Simulation summary

formula  symmetry  system  functional  result  measured
bcc Ba  -  -  r2SCAN  unit-cell parameter a 5.069 Å; theoretical density 3.501 g cm⁻³; average nearest-neighbor distance 4.390 Å; minimum distance from Ba to its nearest neighbors 4.390 Å; largest Ba–ligand distance in the first coordination shell 4.390 Å  a = 5.025 Å (293 K), density = 3594 kg/m³ (293 K)
NbF2Cl2  P2/c, #13  at 4.5 GPa  r²SCAN+D3(BJ)  unit-cell parameter a 4.447 Å; cell parameter along the b axis 7.774 Å; c 4.958 Å; theoretical density 3.911 g cm⁻³; average nearest-neighbor distance 2.090 Å; ⟨d⟩ from the Nb site to its 2 NNs 1.979 Å  -